Relaxed structures from a DFT study of the gas-phase ligand exchange Cu(acac)2 + SiH2I2 → Cu(acac)I + SiH2IOC(CH3)(CHC(CH3)(O)); acac: acetylacetonate

They can include metastable forms and fragments. Learned potentials proposed many of the starting structures.

The products' complex (10 C, 1 Cu, 16 H, 2 I, 4 O and 1 Si atoms, doublet), relaxed in ωB97X-D3(BJ):
34
pbc="F F F"
Cu -0.746 -1.44 -0.707
C 0.473 -4.184 -3.675
H 0.884 -4.072 -4.686
H -0.476 -4.74 -3.722
H 1.166 -4.775 -3.057
C 0.227 -2.857 -2.997
O -0.255 -2.935 -1.825
C 0.541 -1.664 -3.674
H 0.95 -1.742 -4.681
C 0.372 -0.38 -3.13
C 0.752 0.831 -3.95
H -0.144 1.454 -4.094
H 1.175 0.565 -4.927
H 1.483 1.432 -3.386
O -0.09 -0.119 -1.974
C -1.21 2.851 4.964
H -0.628 2.745 5.892
H -2.243 2.541 5.186
H -1.206 3.897 4.632
C -0.654 1.927 3.925
O -0.492 0.71 4.288
C -0.307 2.376 2.641
H -0.459 3.419 2.37
C 0.327 1.526 1.746
C 0.867 1.979 0.436
H 1.914 1.651 0.346
H 0.298 1.478 -0.364
H 0.795 3.068 0.321
O 0.532 0.258 2.003
I 0.01 -2.736 1.419
Si -0.266 -0.715 3.172
H -1.703 -0.99 3.154
H 0.658 -1.395 4.089
I -2.544 0.035 0.263

The reactants' complex (10 C, 1 Cu, 16 H, 2 I, 4 O and 1 Si atoms, doublet), relaxed in ωB97X-D3(BJ):
34
pbc="F F F"
Cu -0.564 -0.132 -0.126
C -1.836 -3.867 1.368
H -2.853 -3.887 0.948
H -1.195 -4.462 0.699
H -1.842 -4.318 2.369
C -1.341 -2.439 1.377
O -1.313 -1.873 0.241
C -0.961 -1.844 2.594
H -1.02 -2.445 3.501
C -0.568 -0.502 2.711
C -0.232 0.063 4.07
H -0.41 -0.654 4.882
H -0.827 0.973 4.24
H 0.829 0.361 4.076
O -0.46 0.321 1.747
C -0.745 -0.365 -4.345
H -1.801 -0.668 -4.42
H -0.137 -1.277 -4.449
H -0.502 0.333 -5.157
C -0.5 0.226 -2.977
O -0.794 -0.529 -2.003
C 0.014 1.534 -2.868
H 0.196 2.092 -3.787
C 0.275 2.169 -1.648
C 0.745 3.604 -1.639
H -0.025 4.221 -1.149
H 0.932 3.993 -2.649
H 1.661 3.688 -1.035
O 0.138 1.64 -0.494
I 5.016 0.907 1.883
Si 2.877 1.009 0.748
H 3.064 1.843 -0.451
H 1.883 1.518 1.7
I 2.296 -1.231 0.045
